First-principles data

Task: estimate the LAK on r²SCAN geometries result for an O atom (bonded to 2 In and 2 Zn at 1.93 to 2.37 Å) in a-InGaZnO4 (low density, 5.53 g/cc) (defect-free, melt-quenched sample 5) (remark: such values missed their lab check; a learned potential made the glass).
Answer: NQCC C_Q for ¹⁷O 2.84 MHz